Calculated properties

[r2SCAN meta-GGA] Mg2ZnC3N6 in C2/m: average distance d_avg from Mg to the 6 nearest atoms = 2.187 Å, average distance d_avg from Zn to the 6 nearest atoms = 2.187 Å